First-principles data

orthorhombic Hf3Sc3Rh4In6 (Amm2); PET-OMat-S (machine-learned potential); shear modulus (VRH average) 46.75 GPa; isotropic Young's modulus in the Voigt–Reuss–Hill (VRH) scheme 121.6 GPa; maximum zone-centre phonon frequency ω_max of the modelled cell 237.9 cm⁻¹; energy relative to the composition-weighted average of Hf3Rh2In3 and Sc3Rh2In3 in their P-62m forms -9.308 meV atom⁻¹; νH 0.301; polycrystalline P-wave velocity 4.228 km s⁻¹